Crystal, Space group, Theory, Formation energy per atom [eV/atom]
ordered PbZr₀.₅Hf₀.₅O₃, Pmm2, MACE-MPA-0+D3(BJ) (machine-learned potential), -2.71